AlN (wurtzite), Zn content 12.5% and Zr content 12.5% of cation sites, zero stress, one Al₃₆Zn₆Zr₆N₄₈ special quasirandom structure (SQS)
functional: DFT-LDA
static permittivity perpendicular to c (at fixed strain): 9.82
static permittivity along c (at fixed strain): 14.67

polar o-phase (Pca21) Hf₀.₅Zr₀.₅O₂ (111) film with 5 layers of metal ions and vacuum on both sides, polar axis c, Hf and Zr in alternate planes, with 1 × (O²⁻ added on the positive face and O²⁻ taken off on the negative face) per 45 Å² cell
functional: r2SCAN+rVV10
remark: not checked against measurements; it may have no barrier to the lower form; only metastable; the k-mesh can miss a band edge
electron affinity (from the bulk band edge, polarization's positive face): 4.04 eV
electron affinity (from the bulk band edge, polarization's negative face): 1.09 eV

elementary step SiCH₃(ads) + H(ads) → CH₄(ads) + Si(ads) on Co(0001)
functional: rev-vdW-DF2
C-Si distance in the transition state (breaking bond): 2.19 Å
C-H distance in the transition state (forming bond): 1.41 Å
magnitude of the transition state's imaginary frequency (rigid slab): 1274 cm-1
net Bader charge on the adsorbate in the transition state: 0.38 e
zero-point correction to the forward barrier: -0.06 eV

a-GaZnO (Ga:Zn = 1:2), O atom (bonded to 4 Zn; 3.33 Å from the defect) at an O vacancy holding one H (charge -1; as H on metal; the missing O was bonded to 4 Zn; nearest metals Zn at 1.6 Å, Zn at 1.8 Å, Zn at 1.9 Å, Zn at 2.1 Å and Zn at 2.9 Å)
functional: HSE06 on r2SCAN geometries
remark: such values missed their lab check; a learned potential made the glass; it may ionize in a larger cell; metals trap two of the electrons, and in HSE06 such forms are almost never as stable as charge +1
quadrupole coupling C_Q of ¹⁷O: 1.86 MHz

antipolar Pbca-HfO₂ with 6.25% of the host cations replaced by cerium, on a (111) polar-phase template at +2% epitaxial strain, in its own energetically favored orientation, one Hf₃₀Ce₂O₆₄ quasirandom configuration
functional: r2SCAN meta-GGA
remark: not checked against measurements
shortest edge of the pseudocubic cell: 5.092 Å
middle edge of the pseudocubic cell: 5.125 Å
longest edge of the pseudocubic cell: 5.293 Å

low-density amorphous InGaZnO₄ (4.75 g/cm³), Zn atom (bonded to 4 O at 1.90 to 1.99 Å), quenched structure 5, no defects
functional: HSE06 on r2SCAN geometries
remark: such values missed their lab check; a learned potential made the glass; the sign means little, as η is near 1
quadrupole coupling C_Q of ⁶⁷Zn: 18.6 MHz

Na–Co pair (neutral atoms, isolated), lowest-energy electronic state found
functional: scalar-relativistic r2SCAN
highest occupied orbital energy (1 Å apart): -3.57 eV
highest occupied orbital energy (1.1 Å apart): -2.91 eV
highest occupied orbital energy (1.2 Å apart): -2.58 eV
highest occupied orbital energy (1.3 Å apart): -3.51 eV
highest occupied orbital energy (1.4 Å apart): -3.91 eV
highest occupied orbital energy (1.5 Å apart): -4.09 eV

amorphous In-Ga-Zn oxide (In:Ga:Zn = 1:2:1), In atom (bonded to 5 O; 3.73 Å from the defect) at an O vacancy (charge 0; the missing O was bonded to 2 Ga and 1 Zn; nearest metals Ga at 1.5 Å, Ga at 1.6 Å, Zn at 2.1 Å, Zn at 3.4 Å and Ga at 3.5 Å)
functional: HSE06 on r2SCAN geometries
remark: such values missed their lab check, which had only other elements; a learned potential made the glass
quadrupole coupling C_Q of ¹¹⁵In: 246 MHz

(111) face of TiN with a full O adlayer, one-third H-capped, occupying the positions of the missing next N layer, O atom (in C5H14AlO; bonded to H, C and Al; donating an H bond to O) of reacted AlMe2(OiPr) (turned into C5H14AlO (with H from the slab, on O)), coverage = 1.08/nm2
functional: RPBE ΔSCF on r2SCAN+rVV10 geometries
remark: its lab check passed, but had no case like this; an idealized termination; other products may be lower; the hole is probably overscreened in this small cell
core-level O 1s binding energy (from the Fermi level, calibrated to one measured line): 533.66 eV

Si interstitial in a-Ru₃₇Ta₃₇N₂₆, inserted into the largest voids, then relaxed, average over sites
functional: r2SCAN meta-GGA
remark: a learned potential made the glass
Bader charge of Si (at the easiest hop's saddle): 1.01 e
Bader volume of Si (at the easiest hop's saddle): 10.5 Å³
magnetic moment of Si (at the easiest hop's saddle): 0.0 μB
distance from Si to its nearest atom (at the easiest hop's saddle): 1.94 Å

amorphous In-Ga-Zn oxide (In:Ga:Zn = 2:1:1), O atom (neighbours Zn at 1.97 Å (which has 4 O), In at 2.02 Å (4 O), In at 2.23 Å (6 O), In at 2.48 Å (6 O); 2.42 Å from the defect) at an O vacancy (charge +1; the missing O was bonded to 2 In and 2 Zn; nearest metals Zn at 1.8 Å, Zn at 1.9 Å, In at 2.0 Å, In at 2.4 Å and Ga at 3.7 Å)
functional: LAK on r2SCAN geometries
remark: a learned potential made the glass; it may ionize in a larger cell; this form is never the stable one in HSE06
net s spin on the atom (in its PAW sphere): 0.005 electrons
net p spin on the atom (in its PAW sphere): 0.046 electrons

the gas-phase dissociative ionization e⁻ + AsPhCl2 → AsCl2⁺ + Ph + 2 e⁻
functional: B2GP-PLYP-D3(BJ)//ωB97X-D3(BJ)
remark: not checked against measurements
thermochemical threshold energy at 0 K: 11.78 eV

intermediate in the aqueous oxidation of the Ge-Ge bond of GeHF2-GeH3 (a cluster model of germanium) by H2O2, 3 further explicit waters, etchant at 1 mol/L, multistep oxidation; at this point: adduct
functional: B3LYP-D4/C-PCM
Ge-Ge distance (bond to the leaving group): 2.434 Å
Ge-O distance (new bond): 1.911 Å
angle between the new bond and the bond to the leaving group: 117 degrees

diamond cubic Si (Fd-3m), W on Si's site, in its lowest form at each charge
functional: HSE06 hybrid DFT
change in formation energy at a hydrostatic volume change of -1.5% (charge -1, Fermi level at the valence band top): 45 meV
change in formation energy at a hydrostatic volume change of +1.5% (charge -1, Fermi level at the valence band top): -45 meV
change in formation energy at -1% strain under uniaxial stress along [110] in the most favourable orientation (charge -1, Fermi level at the valence band top): -73 meV
change in formation energy at +1% strain under uniaxial stress along [110] in the most favourable orientation (charge -1, Fermi level at the valence band top): -70 meV

bare Ir(111), ordered monolayer of the carboxylic acid C19H38O2 (R-COOH → RCOO* + ½ H2, R = octadecyl), 4.49 molecules per nm², 2 per cell
functional: BEEF-vdW on rev-vdW-DF2 geometries
remark: not checked against measurements
work function of the uncoated surface: 5.72 eV

a-Si₃N₄ with 4.3 NH₂/nm² and 4.3 NH/nm², Mo(CO)6 adsorbed on a full inhibitor layer of 2,2,6,6-tetramethyl-3,5-heptanedione (enol) (bound by Hthd + NH2* → C11H19O2* + NH3; 1.7 per nm²), supercell area 1.16 nm², p_gas = 10 Pa
functional: transition-state theory on HSE06-D3(BJ)//r2SCAN+rVV10
remark: not checked against measurements; one patch of a glass that a learned potential made; the slab has a lower form; with estimated vibrations
log10 of the equilibrium fractional coverage by the intact molecule, ignoring reactions (250 °C): -9.0